{"compound": "orthorhombic ordered TiSi0.5Ge0.5", "space_group": "Pmmm", "system": "Si_Ti^{×} (site 2 of 2), supercell of 32 atoms", "method": "DFT-PBE", "density of electronic states g(E) within roughly 0.4 eV on either side of the Fermi level [states/eV per atom]": 0.645}